DFT (r2SCAN) run on Al2VO4 (Imma) finished: volume = 9.6 Å³ per atom
r2SCAN+rVV10 run on In4As2Se3 (C2) finished: net magnetic moment = 0.00 μB per atom
r2SCAN+rVV10 run on NiLa4Sb5 (P4/nmm) finished: net magnetic moment = 0.00 μB per atom
PBE0 run on SrSiF6 (R-3) finished: volume = 16.3 Å³ per atom
DFT (r2SCAN) run on Ga2FeLi (Fm-3m) finished: volume = 13.4 Å³ per atom
r2SCAN+rVV10 run on YCuAlP (R3m) finished: volume = 18.0 Å³ per atom
DFT (r2SCAN) run on RuAu2O6 (C2/m) finished: net magnetic moment = 0.00 μB per atom
DFT (r2SCAN) run on MoSc2N3 (P63/mmc) finished: density = 5.91 g/cm³, energy above competing phases = 75 meV/atom, cohesive energy = 6.23 eV/atom, states at Fermi level = 0.38 per eV per atom
r2SCAN+rVV10 run on Li2PdO6H6 (P-3) finished: volume = 7.2 Å³ per atom
r2SCAN+rVV10 run on SnBe2Ag2S5 (P21) finished: computed band gap = 1.50 eV
DFT (PBEsol) run on NbCaO3(112) (Pnma) finished: surface energy = 1.40 J/m²
DFT (r2SCAN) run on Re2Nb2Ba3K2O13(001) (I4/mmm) finished: surface energy = 0.45 J/m²